Computed values

InNaTe2 in I4/mcm, tetragonal by PBEsol+D3(BJ) => me* 0.24 mₑ